DFT results

cubic GaCuIrTa in F-43m / r²SCAN / ΔE(VB1–VB2): 0.00 eV
CsCaVS4 in P21/m / r2SCAN+rVV10 / ΔE(VB1–VB2): 0.02 eV
monoclinic C13H16BNO2 in C2/c / r2SCAN+rVV10 / ΔE(VB1–VB2): 0.00 eV
tetragonal NdPr4N5 in I4 / r²SCAN / ΔE(VB1–VB2): 0.00 eV
monoclinic SnCe2K2Se6 in C2/m / r2SCAN+rVV10 / ΔE(VB1–VB2): 0.86 eV
monoclinic C10H10Na2O8S2 in P21/c / r2SCAN+rVV10 / ΔE(VB1–VB2): 0.00 eV
monoclinic InTl3Na2Br6 in C2/m / r2SCAN+rVV10 / ΔE(VB1–VB2): 1.09 eV
tetragonal PbBaCl4 in P4/mmm / r2SCAN+rVV10 / ΔE(VB1–VB2): 0.61 eV
orthorhombic Ga5P3Se3 in Pmm2 / r²SCAN / ΔE(VB1–VB2): 0.76 eV
hexagonal AgLa3GeS7 in P63 / r²SCAN / ΔE(VB1–VB2): 0.00 eV
orthorhombic Ag3LiF4 in Pmn21 / r²SCAN / ΔE(VB1–VB2): 0.00 eV
RbAgGa2Br8 in P-3 / r2SCAN+rVV10 / ΔE(VB1–VB2): 0.00 eV
rhombohedral Be2PbK2F8 in R-3m / r²SCAN / ΔE(VB1–VB2): 0.77 eV
tetragonal ZnPmSbO in P4/nmm / r²SCAN / ΔE(VB1–VB2): 0.00 eV
monoclinic K3SnHF8 in C2/c / r²SCAN / ΔE(VB1–VB2): 0.01 eV
tetragonal Sn2KBr5 in I4/mcm / r2SCAN+rVV10 / ΔE(VB1–VB2): 0.01 eV